Computed values

1. C2H5 on CO-precovered Rh(111) (9.9 CO/nm²), periodic surface cell of 1.01 square nanometres: rev-vdW-DF2 shortest bond from adsorbate C to surface Rh 2.16 Å, longest C-H bond length within the adsorbate 1.13 Å, C-C bond length within the adsorbate 1.51 Å